* InGaZnO4 with an amorphous structure, O atom (bonded to 1 In and 2 Ga; 3.32 Å from the defect) at an O vacancy (charge 0; the missing O was bonded to 2 In and 1 Zn; nearest metals In at 1.7 Å, In at 2.0 Å, Zn at 2.6 Å, Ga at 3.4 Å and Ga at 3.7 Å): HSE06 on r2SCAN geometries (remark: such values missed their lab check; a learned potential made the glass) C_Q (e²qQ/h) of ¹⁷O 5.78 MHz
* BHF2* on Mo(321): detailed balance with unit sticking on RPBE//rev-vdW-DF2 (remark: the same calculation in rev-vdW-DF2 missed its lab check on binding energies) common logarithm of the desorption rate coefficient k_des in s⁻¹ at 200 °C 11.2, common logarithm of the desorption rate coefficient k_des in s⁻¹ at 300 °C 12.1, common logarithm of the desorption rate coefficient k_des in s⁻¹ at 400 °C 12.7
* reaction CH2NH* → CH2* + NH* on Si-terminated IrSi(011) (axes b < a < c): harmonic transition-state theory on r2SCAN+rVV10//rev-vdW-DF2 (remark: the same calculation in rev-vdW-DF2 missed its lab check on barriers) log10(k_1/s⁻¹), forward step, T = 200 °C -2.9, log10(k_1/s⁻¹), forward step, T = 300 °C 0.0, log10(k_1/s⁻¹), forward step, T = 400 °C 2.1, log10 of the backward rate constant in site⁻¹ s⁻¹ at 300 °C and unit coverages 2.0, log10 of the reactive sticking probability at 300 °C -1.4
* gaseous Hdmap, Hdmap: 1-dimethylamino-2-propanol: PBE0-D3(BJ) bond length d(C–N) 1.45 Å
* Si(100)-(2×1), with one H on each dimer atom, reaction Si-H* + AlCl3 → Si-AlCl2* + HCl (ligand exchange on a hydrogen-ended surface), 1.18 nm² cell: HSE06-D3(BJ)//r2SCAN+rVV10 (remark: not checked against measurements) adsorption energy prior to reaction, negative for binding -0.89 eV, reaction energy from separated reactants to separated products 0.71 eV, reaction energy excluding product desorption (separated reactants to adsorbed products) 0.13 eV, desorption energy of the gaseous product 0.59 eV
* gas-phase dissociative electron attachment e⁻ + Mg(OH)(OMe) → Mg(OH) + OCH3⁻: r2SCAN-D4//ωB97X-D3(BJ) (remark: not checked against measurements) thermochemical threshold E_th(0 K) 2.38 eV
* gas-phase proton-transfer reaction AlF3 + CH3OH → Al(CH3O)F2 + HF: collision-limit rate theory on PBE0-D3(BJ)//ωB97X-D3(BJ) (remark: the same calculation in ωB97M-V missed its lab check on rates; no saddle was found, and the real rate may be far lower; the pair may be trapped as a complex) log10 of the upper-bound bimolecular rate constant in cm³/(molecule·s) at 100 °C (high-pressure limit) -14.7, log10 of the upper-bound bimolecular rate constant in cm³/(molecule·s) at 200 °C (high-pressure limit) -13.5, log10 of the upper-bound bimolecular rate constant in cm³/(molecule·s) at 300 °C (high-pressure limit) -12.7, log10 of the upper-bound bimolecular rate constant in cm³/(molecule·s) at 400 °C (high-pressure limit) -12.2
* adsorbed H2S on hydroxylated anatase-TiO2(001), 4.7 terminal OH/nm², coverage 0.78 per nm², intact: HSE06-D3//r2SCAN+rVV10 (remark: not checked against measurements; the real surface's reconstruction is left out) electronic adsorption energy ΔE_ads, exothermic negative -0.49 eV
* CH3CHCHCCH* → CH3CCHCCH* + H* on Al/Ir-terminated IrAl(110): rev-vdW-DF2 C–H distance in the transition state, breaking bond 1.55 Å, ν‡ (magnitude of the imaginary frequency, fixed slab) 653 cm⁻¹, net adsorbate charge at the transition state from Bader analysis -1.11 e, zero-point energy correction to the forward activation energy -0.15 eV
* decomposition of surface-bound CH3CH2CH2CH2 to surface-bound CH3CH2CHCH2 and hydrogen adatom on Ir(211): harmonic transition-state theory on rev-vdW-DF2 (remark: this method missed its lab check on barriers) log10(k_1/s⁻¹), forward step, T = 200 °C 12.0, log10(k_1/s⁻¹), forward step, T = 300 °C 12.1, log10(k_1/s⁻¹), forward step, T = 400 °C 12.2, log10 of the backward rate constant in site⁻¹ s⁻¹ at 300 °C and unit coverages 4.2
* FCC Al grain boundary (Σ9, asymmetric tilt, axis [1-10], planes (5 5 11)/(1 1 13)): PBEsol (remark: not checked against measurements; may depend on the cell's size) work of separation 1.86 J/m^2
* amorphous In-Ga-Zn oxide (In:Ga:Zn = 3:2:1), In atom (neighbours O at 2.10, 2.16, 2.17, 2.19 and 2.22 Å; nearest metal Zn at 2.94 Å; 4.79 Å from the defect) at an O vacancy (charge +1; the missing O was bonded to 3 In and 1 Ga; nearest metals In at 1.6 Å, Ga at 2.0 Å, In at 2.5 Å, In at 2.7 Å and Zn at 3.3 Å): LAK on r2SCAN geometries (remark: a learned potential made the glass; it may ionize in a larger cell; this form is never the stable one in HSE06) site-projected s spin magnetisation (PAW sphere) 0.009 electrons, α minus β p-electron population in the atom's PAW sphere 0.001 electrons, d-projected spin population within the atomic PAW sphere 0.000 electrons
* LaF3(0001), ligand transfer F* + AlCl(CH3)2 → CH3* + AlFCl(CH3), which hands CH3 to a top La atom (originally bonded to 9 F), 1.33 nm² cell: r2SCAN+rVV10 q_Bader(F, reacting atom) at the TS -0.88 e, q_Bader(Al, reacting atom) at the TS 2.49 e, q_Bader(C, reacting atom) at the TS -0.49 e
* atomic Cu adsorbed on Al-terminated θ-CuAl2(001) precovered with 8.2 Cl per nm², 1.46 nm² cell: rev-vdW-DF2 (remark: this method missed its lab check on clean surfaces; the surface itself rearranges; an adsorbed atom has sunk below the surface) ΔE_f (reference: Cu(s)) -0.44 eV, adsorption energy difference from the bare surface (positive if weaker) -0.84 eV
* Cl-terminated Si0.5Ge0.5(100)-(2×1) surface with one Cl per dimer atom, etch step (*Ge)GeCl3 → *GeCl + GeCl2(g) (GeCl2 leaving; once the site has reacted with 2 Cl2), at a site where one Ge atom starts bonded to Cl at 2.17, Cl at 2.17, Cl at 2.18, Ge at 2.57 Å, 1.22 nm² cell: r2SCAN+rVV10 (remark: not checked against measurements; includes the strain of a crowded layer; one random arrangement of the alloy) reaction energy with the products still adsorbed -0.21 eV
* La2O3(0001) (hexagonal phase, clean surface), Cl atom (bonded to 3 La of the surface) of the adsorbed product of the step HfCl4 → HfCl3* + Cl*, coverage 0.83 per nm²: r2SCAN on r2SCAN+rVV10 geometries (remark: the product may have lower forms) atoms-in-molecules (AIM) charge on Cl in the ground state -0.75 e